Q: What does harmonic transition-state theory on rev-vdW-DF2 give for SiI<sub>2</sub>* → SiI* + I* on Si-terminated TiSi(210) (b < c < a) (remark: this method missed its lab check on barriers)?
A: The log₁₀(k_−1/s⁻¹), reverse step, per site with θ = 1 for each reacting adsorbate, T = 300 °C is 12.4 and the log₁₀ of the surface reaction probability per collision from the gas phase at 300 °C is 0.0.

Q: What does B2GP-PLYP-D3(BJ)//ωB97X-D3(BJ) give for the gas-phase dissociation Pt(CO)2(CNMe) → Pt(CO)(CNMe) + CO (CNMe: methyl isocyanide) (remark: not checked against measurements)?
A: The bond dissociation energy D_0 is 0.87 eV.

Q: What does r²SCAN + one-dimensional multiphonon theory with HSE06 coupling give for the Se–vacancy pair in diamond cubic Si (net spin 2 μB at charge 0 and 1 μB at charge -1) (remark: the spin is unsure; one charge would lose its carrier to a band; such values missed their lab check badly, and real capture can be far faster)?
A: The electron capture cross section by direct multiphonon emission at room temperature for the defect in charge state 0 is 5.3e-17 cm².

Task: estimate the DFT (r2SCAN) result for the polar Pca2₁ phase of Hf<sub>0.5</sub>Zr<sub>0.5</sub>O<sub>2</sub> with 3.12 cat.% Ca and compensating vacancies on 1.56% of O sites ((111) film at -1% biaxial strain, one quasi-random Zr16Hf15CaO63 cell, uniform polarization reversal through the tetragonal structure) (remark: not checked against measurements).
Answer: activation barrier for ferroelectric switching 59.4 meV per formula unit, ΔE between final and initial polarization states, E<sub>final</sub> − E<sub>initial</sub>, with dopants kept on their original sites 20.5 meV per formula unit and spontaneous polarisation along c, taken as half the switched charge 49.1 μC cm⁻²

Task: estimate the r²SCAN+rVV10 result for one Cu atom adsorbed on 2% biaxially tensile-strained free-standing pristine monolayer h-BN (where it lands, in a periodic sheet of 72 atoms).
Answer: highest occupied eigenvalue aligned to the electrostatic vacuum potential on the atom's side -4.20 eV and LUMO level, with the atom-side vacuum level as zero -2.63 eV

Task: estimate the rev-vdW-DF2//r²SCAN+rVV10 result for an inhibitor layer of butanoic acid (bound by nPrCOOH + OH* → C4H7O2* + H2O) on a-SiO<sub>2</sub> with a surface OH coverage of 4.1 per nm² (1.45 nm² cell) (remark: r2SCAN+rVV10 missed its lab check on layers' densities and losses; one patch of a glass that a learned potential made; the slab has a lower form).
Answer: saturation packing density, limited by available sites or by a loss of over 0.7 eV in energy gain relative to the first molecule 3.4 molecules per nm²

Q: What does r²SCAN + Boltzmann transport with a constant mean free path give for Chevrel-phase AgMo<sub>6</sub>S<sub>8</sub> (r2SCAN structure) (remark: this method missed its lab check; the bands' parts of the mean Hall coefficient nearly cancel, so unequal scattering could change even its sign)?
A: The normal Hall coefficient at 295 K (low field along a, negative for n-type conduction) is -0.040 ×10⁻¹⁰ m³/C, the low-field ordinary Hall coefficient R<sub>H</sub> at 295 K for B ∥ c is -0.783 ×10⁻¹⁰ m³/C and the direction-averaged initial slope dρ_H/dB of the ordinary Hall resistivity at 295 K (negative if electron-like) is -0.287 ×10⁻¹⁰ m³/C.

Task: estimate the DFT (r2SCAN) result for wurtzite Al0.75Sc0.25N with Ga on 16.7% of the cation sites ((0001) film at -1% biaxial strain, one quasi-random Al28Sc12Ga8N48 cell, uniform polarization reversal through the layered hexagonal structure).
Answer: spontaneous polarisation along c, taken as half the switched charge 124.7 μC cm⁻²